Task: estimate the GGA-PBEsol result for c-boron nitride(110) (5.1 Å film).
Answer: electron affinity 4.07 eV
Measurements on BN (cubic, F-43m) find an electron affinity of -0.3 eV.